First-principles data

## orthorhombic AgBaLaS$_{2}$Se (Cmcm), positive charge carriers (holes)
HSE06 with spin–orbit coupling results
highest power factor over relaxation time (300 K): 6.7 ×10¹⁰ W/(m K² s)
highest power factor over relaxation time (600 K): 17 ×10¹⁰ W/(m K² s)
highest power factor over relaxation time (900 K): 26 ×10¹⁰ W/(m K² s)

## tetragonal BiInNi$_{2}$Zr$_{2}$ (I-42d), electron transport
HSE06 with spin–orbit coupling results
highest power factor over relaxation time (300 K): 13 ×10¹⁰ W/(m K² s)
highest power factor over relaxation time (600 K): 32 ×10¹⁰ W/(m K² s)
highest power factor over relaxation time (900 K): 53 ×10¹⁰ W/(m K² s)

## α-magnesium orthosilicate, positive charge carriers (holes)
r²SCAN with spin–orbit coupling results
highest power factor over relaxation time (300 K): 7.1 ×10¹⁰ W/(m K² s)
highest power factor over relaxation time (600 K): 14 ×10¹⁰ W/(m K² s)
highest power factor over relaxation time (900 K): 16 ×10¹⁰ W/(m K² s)

## tetragonal AgF$_{3}$Rb (I4/mcm), positive charge carriers (holes)
r²SCAN with spin–orbit coupling results
remark: The undoped crystal's own electrons and holes change the coefficient by 10 μV/K or more up to 10²¹ per cm³ at 300 K, up to 10²¹ at 600 K and up to 10²¹ at 900 K, and the second set's often at heavier doping and lower temperature too. Those values, of which some even have their sign reversed, hang on the overlap, and on giving electrons and holes the same relaxation time. r2SCAN can close a real gap. HSE06 gives these bands no gap
highest power factor over relaxation time (900 K): 0.30 ×10¹⁰ W/(m K² s)

## tetragonal AlIn$_{3}$Sb$_{4}$ (I-42m), positive charge carriers (holes)
r²SCAN with spin–orbit coupling results
remark: The undoped crystal's own electrons and holes change the coefficient by 10 μV/K or more up to 10¹⁸ per cm³ at 600 K and up to 10¹⁹ at 900 K, and the second set's often at heavier doping and lower temperature too. Those values, of which some even have their sign reversed, hang on the gap, and on giving electrons and holes the same relaxation time. r2SCAN usually makes a gap too narrow. HSE06 gives these bands a gap of 0.64 eV
highest power factor over relaxation time (300 K): 4.6 ×10¹⁰ W/(m K² s)
highest power factor over relaxation time (600 K): 14 ×10¹⁰ W/(m K² s)
highest power factor over relaxation time (900 K): 31 ×10¹⁰ W/(m K² s)

## orthorhombic CdHg$_{2}$Se$_{2}$Te (Cmc2$_{1}$), positive charge carriers (holes)
r²SCAN with spin–orbit coupling results
remark: The undoped crystal's own electrons and holes change the coefficient by 10 μV/K or more up to 10¹⁹ per cm³ at 300 K, up to 10²⁰ at 600 K and up to 10²⁰ at 900 K, and the second set's often at heavier doping and lower temperature too. Those values, of which some even have their sign reversed, hang on the gap, and on giving electrons and holes the same relaxation time. r2SCAN usually makes a gap too narrow. HSE06 gives these bands a gap of 0.29 eV
highest power factor over relaxation time (300 K): 4.2 ×10¹⁰ W/(m K² s)
highest power factor over relaxation time (600 K): 14 ×10¹⁰ W/(m K² s)
highest power factor over relaxation time (900 K): 27 ×10¹⁰ W/(m K² s)

## orthorhombic AuBaLaTe$_{3}$ (Cmcm), positive charge carriers (holes)
HSE06 with spin–orbit coupling results
highest power factor over relaxation time (with a coefficient of at least 100 microvolt per K, 300 K): 3.0 ×10¹⁰ W/(m K² s)

## rhombohedral Ag$_{3}$Te$_{3}$Y (R-3), positive charge carriers (holes)
HSE06 with spin–orbit coupling results
highest power factor over relaxation time (300 K): 6.2 ×10¹⁰ W/(m K² s)
highest power factor over relaxation time (600 K): 19 ×10¹⁰ W/(m K² s)
highest power factor over relaxation time (900 K): 33 ×10¹⁰ W/(m K² s)